Calculated properties

1. ZnMg3O4 (Imm2, #44), at 4 GPa: BEEF-vdW volume 11.2 Å³ per atom
2. Ba3STe2 (P-3m1, #164): HSE06 calculated smallest direct gap 2.724 eV
3. Zn2HgMgTe4 (I-42m, #121): AM05 calculated bandgap energy 0.91 eV
4. In10PN (P2/m), on the lattice of Y10PN: PBEsol average nearest-neighbour interatomic distance 2.889 Å, mean radius of the first coordination shell around the indium site 3.493 Å